Computed values

formula & system & functional & remark & result \\
\hline
manganese atom replacing rhodium at the Σ3 [1-10](112) symmetric tilt grain boundary in RhAl of CsCl type & one solute atom per 0.87 nm² & PBEsol & not checked against measurements & solute segregation energy to the energetically preferred site from a substitutional site in bulk RhAl (negative if bound) 0.43 eV \\
RhAl(110)/SiO2(0001) coincidence interface (α-quartz, O-terminated), Rh on Al site & substituting on the most compressed Al site, one antisite atom per 1.25 nm², matched at 10:6 surface cells, rotated by 0°, SiO2 strained by 0.9% and -1.1% & r2SCAN & not checked against measurements; an idealized interface, with no sites tried inside the SiO2; the partner has distorted & energy of the segregated solute minus that of the solute on a substitutional site in bulk RhAl 2.67 eV \\